Simulation summary

* bare Au(111), ordered monolayer of the thiol C12H26S (R-SH → RS* + ½ H2, R = dodecyl), 3.92 molecules per nm², 2 per cell: BEEF-vdW on rev-vdW-DF2 geometries (remark: this kind of calculation missed its lab check; without the metal adatoms that real thiolates bind; such changes were mostly too negative; without the herringbone reconstruction) coating-induced work function change -1.20 eV